| formula | symmetry | case | functional | remark | defect formation energy [eV] |
|---|---|---|---|---|---|
| LiGaS2 | R3m | neutral Ga interstitial, 28-atom cell, from the pure elements | PBE+D3 | doubtful: it includes the strain energy of another functional's geometry | 1.2 |
| monoclinic TiTaSi4 | #11 | V_Si^0 defect (site 4 of 4), vs. pure elements, 24 atoms/cell | PBEsol | doubtful: it includes the strain energy of another functional's geometry | 0.7 |
| BeSO4 | I-4 | neutral Be vacancy, 30-atom cell, from the pure elements | PBE | - | 9.1 |
| orthorhombic ordered PbTi0.5Hf0.5O3 | #25 | V_O^0 defect (site 4 of 5), vs. pure elements, 30 atoms/cell | LDA | - | 5.2 |
| tetragonal CsMn2P2 | #139 | V_Mn^0 defect, vs. pure elements, 25 atoms/cell | PBEsol | doubtful: the run may have ended in a false, metastable or unconverged electronic or spin state | 1.7 |
| trigonal Ti2HfCN2 | #156 | V_N^0 defect (next to 3 Hf and 3 Ti), vs. pure elements, 24 atoms/cell | PW91 | doubtful: it includes the strain energy of another functional's geometry | 3.3 |
| tetragonal IrAgCuAl9 | #99 | Ir_Al^0 defect (next to 4 Ag and 8 Al), vs. pure elements, 24 atoms/cell | PBE | doubtful: it includes the strain energy of another functional's geometry | -1.6 |
| orthorhombic Ge2Si5C | #25 | V_Si^0 defect (site 2 of 3), vs. pure elements, 32 atoms/cell | PBE+D3(BJ) | doubtful: it includes the strain energy of another functional's geometry | 2.0 |